Calculated properties

Lu$_5$Pd$_2$Bi in I4/mcm by DFT (r2SCAN) -> total magnetic moment per atom 0.00 Bohr magnetons per atom
CaZn2As2 in P-3m1 by rev-vdW-DF2 -> total magnetic moment per atom 0.00 Bohr magnetons per atom
ErRhP in I41md by DFT (r2SCAN) (remark: 4f moments left out) -> total magnetic moment per atom 0.00 Bohr magnetons per atom
Ti$_4$MoC$_5$ in P6$_3$/mmc by DFT (r2SCAN) -> total magnetic moment per atom 0.00 Bohr magnetons per atom